DFT results

compound & symmetry & method & remark & mean distance from the Cd site to its first shell of neighbours [Å] \\
\hline
Cd3GeO4 & P1 & r²SCAN & doubtful: a label or description may not fit the structure that was computed & 2.209 \\
ordered CdSnTe$_{0.5}$S$_{0.5}$Se & Cm & rev-vdW-DF2 & - & 2.809 \\
Hf$_{4}$Zn$_{2}$Cd$_{5}$ & P2/m & r²SCAN & - & 3.037 \\
Ca$_{2}$Cd$_{3}$Cu$_{2}$ & C2/m & r²SCAN & - & 3.064 \\
Pb$_{2}$Cd$_{6}$Se$_{7}$S & Cm & HSE06 & - & 2.840 \\